DFT results

According to DFT-PBEsol, Ca2H3NO6 (space group P-62m) (remark: doubtful: the cell is unstable against strain in DFT) has an E_Hill of 73.38 GPa, a Poisson's ratio (Voigt–Reuss–Hill average) of 0.321, a polycrystalline longitudinal elastic wave velocity vl of 6.178 km s⁻¹, a transverse acoustic velocity vT in polycrystalline form of 3.171 km s⁻¹ and a Debye temperature from elastic constants of 496.1 K.
At the DFT-PBEsol level, platinum silicide (space group Pm-3m) (fixed CoSi cell) shows an E_Hill of 236.5 GPa and a Poisson's ratio (Voigt–Reuss–Hill average) of 0.447.